First-principles data

formula, symmetry, system, theory, E_vac − E_CBM [eV]
Al2CS, I-42d, "(110) surface, 5.3 Å slab", WC, 4.18
SiO2, -, "(10-11) film, about 14 Å thick, with S for the outermost O", HISS, 4.76